Computed values

Formula & Symmetry & Theory & Result \\
\hline
InPd$_{5}$P & P4/mmm, #123 & phonons alone in r²SCAN, at 300 K & electron λ$_{mfp}$ (300 K, r2SCAN, any SOC correction applied) 26.3 nm; phonon contribution to the electrical resistivity at 300 K 12.58 μΩ·cm \\
Hf2AlSi & Amm2 & the Boltzmann equation for a metal (on r²SCAN's electron-phonon coupling, with PBEsol's spin-orbit correction) & electron λ$_{mfp}$ (300 K, r2SCAN, any SOC correction applied) 7.7 nm; phonon contribution to the electrical resistivity at 300 K 19.99 μΩ·cm; ρ(300 K) for 8 nm × 8 nm wire (r2SCAN, SOC-corrected where applicable) 27.8 μΩ·cm; r2SCAN Drude scattering time τ of electrons at 300 K, including any SOC correction 13.8 fs; resistivity along the most resistive direction divided by that along the least resistive (r²SCAN, any spin-orbit correction included) 1.75; ρ$_{ph}$(300 K) along the best-conducting direction (r2SCAN, SOC-corrected where applicable) 15.08 μΩ·cm \\
GaNb$_{3}$C$_{2}$ & P6$_{3}$/mmc, #194 & phonons alone in r²SCAN, at 300 K & electron λ$_{mfp}$ (300 K, r2SCAN, any SOC correction applied) 5.0 nm; phonon contribution to the electrical resistivity at 300 K at the r2SCAN level, with any spin-orbit coupling (SOC) correction included 63.87 μΩ·cm \\
Zn$_{2}$PdCa$_{2}$ & Immm, #71 & phonons alone in r²SCAN, at 300 K & electron λ$_{mfp}$ (300 K, r2SCAN, any SOC correction applied) 7.6 nm; phonon contribution to the electrical resistivity at 300 K 19.73 μΩ·cm \\
Ta$_{2}$Ti$_{3}$C$_{4}$ & C2/m, #12 & the Boltzmann equation for a metal (on r²SCAN's electron-phonon coupling, with PBEsol's spin-orbit correction) & electron λ$_{mfp}$ (300 K, r2SCAN, any SOC correction applied) 7.4 nm; phonon contribution to the electrical resistivity at 300 K 34.23 μΩ·cm; ρ(300 K) for 8 nm × 8 nm wire (r2SCAN, SOC-corrected where applicable) 42.1 μΩ·cm; r2SCAN Drude scattering time τ of electrons at 300 K, including any SOC correction 17.2 fs; resistivity along the most resistive direction divided by that along the least resistive (r²SCAN, any spin-orbit correction included) 2.21; ρ$_{ph}$(300 K) along the best-conducting direction (r2SCAN, SOC-corrected where applicable) 24.99 μΩ·cm \\
mitrofanovite Pt$_{3}$Te$_{4}$ & - & the Boltzmann equation for a metal (on r²SCAN's electron-phonon coupling, with PBEsol's spin-orbit correction) & electron λ$_{mfp}$ (300 K, r2SCAN, any SOC correction applied) 10.1 nm; phonon contribution to the electrical resistivity at 300 K at the r2SCAN level, with any spin-orbit coupling (SOC) correction included 23.34 μΩ·cm; ρ(300 K) for 8 nm × 8 nm wire (r2SCAN, SOC-corrected where applicable) 35.6 μΩ·cm; τ$_{Drude}$(300 K) 14.8 fs; resistivity along the most resistive direction divided by that along the least resistive (r²SCAN, any spin-orbit correction included) 3.73; ρ$_{ph}$(300 K) along the best-conducting direction (r2SCAN, SOC-corrected where applicable) 17.64 μΩ·cm \\
Pb$_{5}$Se$_{6}$ & C2/m, #12 & the Boltzmann equation for a metal (on r²SCAN's electron-phonon coupling, with PBEsol's spin-orbit correction) & electron λ$_{mfp}$ (300 K, r2SCAN, any SOC correction applied) 1.9 nm; phonon contribution to the electrical resistivity at 300 K at the r2SCAN level, with any spin-orbit coupling (SOC) correction included 221.17 μΩ·cm; ρ(300 K) for 8 nm × 8 nm wire (r2SCAN, SOC-corrected where applicable) 234.4 μΩ·cm; τ$_{Drude}$(300 K) 5.2 fs; resistivity along the most resistive direction divided by that along the least resistive (r²SCAN, any spin-orbit correction included) 1.28; ρ$_{ph}$(300 K) along the best-conducting direction (r2SCAN, SOC-corrected where applicable) 200.76 μΩ·cm \\
V$_{3}$Ta$_{2}$Si & P6$_{3}$/mmc, #194 & the Boltzmann equation for a metal (on r²SCAN's electron-phonon coupling, with PBEsol's spin-orbit correction) & electron λ$_{mfp}$ (300 K, r2SCAN, any SOC correction applied) 1.8 nm; phonon contribution to the electrical resistivity at 300 K at the r2SCAN level, with any spin-orbit coupling (SOC) correction included 87.55 μΩ·cm; ρ(300 K) for 8 nm × 8 nm wire (r2SCAN, SOC-corrected where applicable) 72.7 μΩ·cm; τ$_{Drude}$(300 K) 5.37 fs; resistivity along the most resistive direction divided by that along the least resistive (r²SCAN, any spin-orbit correction included) 1.68; ρ$_{ph}$(300 K) along the best-conducting direction (r2SCAN, SOC-corrected where applicable) 63.84 μΩ·cm \\
Sc6SiS5 & C2/m & phonons alone in r²SCAN, at 300 K & electron λ$_{mfp}$ (300 K, r2SCAN, any SOC correction applied) 6.1 nm; phonon contribution to the electrical resistivity at 300 K 23.94 μΩ·cm \\
alpha-zirconium monosilicide & - & phonons alone in r²SCAN, at 300 K & electron λ$_{mfp}$ (300 K, r2SCAN, any SOC correction applied) 17.1 nm; phonon contribution to the electrical resistivity at 300 K at the r2SCAN level, with any spin-orbit coupling (SOC) correction included 19.72 μΩ·cm \\
SrLa3Te4 & Cmmm & the Boltzmann equation for a metal (on r²SCAN's electron-phonon coupling, with PBEsol's spin-orbit correction) & electron λ$_{mfp}$ (300 K, r2SCAN, any SOC correction applied) 5.3 nm; phonon contribution to the electrical resistivity at 300 K 39.91 μΩ·cm; ρ(300 K) for 8 nm × 8 nm wire (r2SCAN, SOC-corrected where applicable) 54.5 μΩ·cm; r2SCAN Drude scattering time τ of electrons at 300 K, including any SOC correction 8.7 fs; resistivity along the most resistive direction divided by that along the least resistive (r²SCAN, any spin-orbit correction included) 1.26; ρ$_{ph}$(300 K) along the best-conducting direction (r2SCAN, SOC-corrected where applicable) 34.84 μΩ·cm \\
Er3Rh3Ga8 & Immm & phonons alone in r²SCAN, at 300 K & electron λ$_{mfp}$ (300 K, r2SCAN, any SOC correction applied) 3.7 nm; phonon contribution to the electrical resistivity at 300 K at the r2SCAN level, with any spin-orbit coupling (SOC) correction included 61.89 μΩ·cm \\
BeSc$_{6}$Te$_{2}$ & P-62m, #189 & the Boltzmann equation for a metal (on r²SCAN's electron-phonon coupling, with PBEsol's spin-orbit correction) & electron λ$_{mfp}$ (300 K, r2SCAN, any SOC correction applied) 2.7 nm; phonon contribution to the electrical resistivity at 300 K at the r2SCAN level, with any spin-orbit coupling (SOC) correction included 144.45 μΩ·cm; ρ(300 K) for 8 nm × 8 nm wire (r2SCAN, SOC-corrected where applicable) 74.3 μΩ·cm; r2SCAN Drude scattering time τ of electrons at 300 K, including any SOC correction 6.3 fs; resistivity anisotropy ρ$_{max}$/ρ$_{min}$ 4.83; phonon contribution to the resistivity at T = 300 K along the best-conducting axis 68.08 μΩ·cm \\
HgMg$_{3}$Li & Cmcm, #63 & the Boltzmann equation for a metal (on r²SCAN's electron-phonon coupling, with PBEsol's spin-orbit correction) & electron λ$_{mfp}$ (300 K, r2SCAN, any SOC correction applied) 21.9 nm; phonon contribution to the electrical resistivity at 300 K at the r2SCAN level, with any spin-orbit coupling (SOC) correction included 8.37 μΩ·cm; ρ(300 K) for 8 nm × 8 nm wire (r2SCAN, SOC-corrected where applicable) 24.8 μΩ·cm; r2SCAN Drude scattering time τ of electrons at 300 K, including any SOC correction 20.6 fs; resistivity anisotropy ρ$_{max}$/ρ$_{min}$ 1.35; phonon contribution to the resistivity at T = 300 K along the best-conducting axis 7.43 μΩ·cm \\
PbY$_3$N$_2$ & P6$_3$/mmc & the Boltzmann equation for a metal (on r²SCAN's electron-phonon coupling, with PBEsol's spin-orbit correction) & electron λ$_{mfp}$ (300 K, r2SCAN, any SOC correction applied) 11.9 nm; phonon contribution to the electrical resistivity at 300 K 23.68 μΩ·cm; ρ(300 K) for 8 nm × 8 nm wire (r2SCAN, SOC-corrected where applicable) 31.2 μΩ·cm; r2SCAN Drude scattering time τ of electrons at 300 K, including any SOC correction 17.3 fs; resistivity along the most resistive direction divided by that along the least resistive (r²SCAN, any spin-orbit correction included) 13.84; ρ$_{ph}$(300 K) along the best-conducting direction (r2SCAN, SOC-corrected where applicable) 16.36 μΩ·cm \\
YB12 & Fm-3m & phonons alone in r²SCAN, at 300 K & electron λ$_{mfp}$ (300 K, r2SCAN, any SOC correction applied) 22.1 nm; phonon contribution to the electrical resistivity at 300 K at the r2SCAN level, with any spin-orbit coupling (SOC) correction included 8.87 μΩ·cm \\